We ran EAM (force field) on Au$_{3}$Cu$_{5}$ (space group Cmmm) and found that its lowest zone-centre optic mode frequency (negative when imaginary) is 54.71 cm^-1.
We ran HSE06 on AlNiCu (space group P4mm) and found that its theoretical bandgap is 0.0 eV.
We ran LDA on InAl$_{3}$Se$_{4}$ (space group P6$_{3}$mc) (1.5 GPa) and found that its average volume per atom is 24 Å³ per atom.
We ran PBEsol on K2PtSe2 (space group Immm) (+2.25% shear strain between [100] and [010]) and found that its lowest zone-centre optic mode frequency (negative when imaginary) is 63.68 cm^-1, its average high-frequency dielectric constant is 6.258 and its orientationally averaged refractive index in the long-wavelength limit is 2.502.
We ran HSE12+SOC on Na3TeF (space group Pm-3m) and found that its theoretical E$_{g}$^dir is 3.520 eV.
When Ti$_{2}$MoAl$_{5}$ (space group Pmm2) is calculated with rev-vdW-DF2, the ΔH$_{f}$ is -0.3 eV atom⁻¹.
When TiNbAl$_{2}$ (space group Fm$\bar{3}$m) is calculated with optB88-vdW (remark: doubtful), the electronic density of states near the Fermi level (within about 0.2 eV) is 0.976 states/eV per atom.
When AlVO4 (space group F-43m) is calculated with PBEsol (remark: without LO-TO splitting), the highest optical phonon frequency at Γ is 1016 cm^-1.
We ran HSE06 on VNi (space group P4/mmm) and found that its average volume per atom is 11 Å³ per atom.
When In$_{2}$Al$_{2}$P$_{3}$As (space group R3m) is calculated with HSE06 (remark: without LO-TO splitting), the highest optical phonon frequency at Γ is 444 cm^-1.
We ran MACE-MPA-0 (machine-learned potential) on Cd9InSb2 (space group P-3m1) and found that its ΔH$_{f}$ is 0.0 eV atom⁻¹.
When unstrained W (β, Pm-3n) is measured, the band gap is 0 eV (a metal, no gap). We ran r2SCAN on A15 tungsten (uniaxial ε_[110] = +1%, ε$_{⊥}$ = 0) and found that its theoretical bandgap is 0.0 eV.
We ran vdW-DF-cx on Ru$_{2}$GaAl (space group P4/mmm) and found that its average volume per atom is 13 Å³ per atom.
We ran PBEsol on Ba$_{4}$CaSe$_{5}$ (space group R$\bar{3}$m) (under +2.25% shear between [0001] and [1$\bar{1}$00]) (remark: without LO-TO splitting) and found that its highest optical phonon frequency at Γ is 214 cm^-1.
We ran PBEsol on Mg$_{2}$ZnCd$_{3}$Se$_{4}$Te$_{2}$ (space group Cm) and found that its bulk modulus K is 47 GPa.
We ran PBEsol on Ba$_{3}$SSe$_{2}$ (space group Immm) and found that its average volume per atom is 34 Å³ per atom.
When ZnZr$_{3}$O (space group Pm$\bar{3}$m) is calculated with BEEF-vdW, the electronic density of states near the Fermi level (within about 0.4 eV) is 0.967 states/eV per atom and the maximum zone-centre vibrational frequency of the computational cell is 497.1 cm^-1.
We ran optB86b-vdW on Ra$_{3}$CaO$_{4}$ (space group Cmmm) (remark: doubtful) and found that its directional harmonic mean hole mass ⟨1/m$_{h}$*⟩⁻¹ is 0.888 mₑ.
We ran MEAM (force field) on Cu3Au-type PtCu$_{3}$ (+3% [110] uniaxial strain) (remark: without LO-TO splitting) and found that its highest optical phonon frequency at Γ is 201 cm^-1.
When Y$_{3}$Ru$_{2}$Ni (space group P4/mmm) (+1% equibiaxial strain in (110)) is calculated with LAK, the electronic density of states near the Fermi level (within about 0.2 eV) is 0.430 states/eV per atom.
When InGa$_{3}$As$_{2}$SbP (space group Pm) is calculated with PET-MAD-S 1.6 (machine-learned potential), the bulk modulus K is 59 GPa.
We ran PET-OMAD-S (machine-learned potential) on HgZn$_{4}$SSe$_{4}$ (space group R3m) (remark: without LO-TO splitting) and found that its highest optical phonon frequency at Γ is 314 cm^-1.
When ZrRu$_{3}$Si$_{2}$ (space group P6/mmm) is calculated with BEEF-vdW, the lowest zone-centre optic mode frequency (negative when imaginary) is -35.58 cm^-1.
We ran r2SCAN on Sc$_{3}$Cu$_{2}$Zn (space group P4/mmm) (uniaxial ε_[110] = +1%, ε$_{⊥}$ = 0) and found that its average nearest-neighbor distance is 2.810 Å, its minimum distance from Cu to its nearest neighbors is 2.789 Å and its largest Cu–ligand distance in the first coordination shell is 2.846 Å.